Task: estimate the r²SCAN+rVV10 result for TaMnFeSn (No. 216).
Answer: heat of formation 0.0 eV per atom

Q: What does SG4 give for a (110) film of RhPtPd2Ga2 (about 7 Å thick (on the ordered crystal's own axes), with In for the outermost Ga)?
A: The WF is 4.4 eV.

Q: What does DFT-PBEsol give for V substituting for Ge in Ti4Co7Ge6 (Im-3m) (1 in 12)?
A: The energy of substitution is 1.3 eV.

Q: What does DFT-HSE06 give for the point defect Ta(Bi) in rhombohedral perovskite BiAlO3 (1 in 8)?
A: The calculated widest DOS gap near the Fermi level EF is 3.314 eV, the calculated energy separation between the highest filled and lowest empty states is 0.503 eV, the total spin magnetic moment of the cell is 2 μB and the largest atomic spin magnetic moment is 1.359 μB.

Task: estimate the DFT-r2SCAN result for In2Ga2As3Sb(010) surface (No. 8) (6.3 Å film).
Answer: calculated minimum vertical band gap 0.754 eV

Q: What does DFT-HSE06 give for ZrNb2Mo2(001) surface (No. 63) (9.3 Å film)?
A: The D(E) averaged from about 0.2 eV below to about 0.2 eV above EF is 0.923 states/eV per atom.

Q: What does DFT-PBEsol give for the neutral point defect Y(Ru) in KYRuH6 (No. 216) (72-atom cell)?
A: The calculated energy separation between the highest filled and lowest empty states is 0.444 eV.

Task: estimate the DFT-HSE06 result for the (100) surface of Pt2Sn (I4/mmm) (5.9 Å film).
Answer: WF 4.9 eV

Q: What does DFT-HSE06 give for alpha-TeVO4(001) surface (No. 14) (18.1 Å film)?
A: The specific surface energy is 0.4 J/m^2.

Q: What does r²SCAN+rVV10 give for CaRh2Al2(100) surface (No. 127) (3.7 Å film) (remark: doubtful: it includes the strain energy of another functional's geometry)?
A: The specific surface energy is 2.1 J/m^2.

Q: What does DFT-HSE06 give for the (11-20) surface of Cs3RbK2Sb2 (P3m1) (9.2 Å film)?
A: The E_vac − E_VBM is 2.6 eV.

Task: estimate the DFT-HSE06 result for the (100) surface of KAuTe2 (P4/mbm) (12.1 Å film).
Answer: specific surface energy 0.1 J/m^2

Q: What does DFT-PBEsol give for cubic CaAuBi(110) surface (9.7 Å film)?
A: The specific surface energy is 0.7 J/m^2.

Task: estimate the HISS result for the point defect Cu(Ag) in Ag2HgGeSe3Te (No. 8) (1 in 8).
Answer: calculated widest DOS gap near the Fermi level EF 0.693 eV and calculated energy separation between the highest filled and lowest empty states 0.693 eV

Task: estimate the DFT-HSE06 result for Ti5Se4 (No. 87).
Answer: D(E) averaged from about 0.4 eV below to about 0.4 eV above EF 0.549 states/eV per atom

Task: estimate the DFT-PBEsol result for MgCd3Zn2Te2S4 (No. 8).
Answer: average volume per atom 25 Å^3/atom